Calculated properties

According to r2SCAN+rVV10, H/monolayer WS2 (freestanding) (coverage 0.72 per nm²) has a shortest adsorbate–surface H–S distance of 1.42 Å.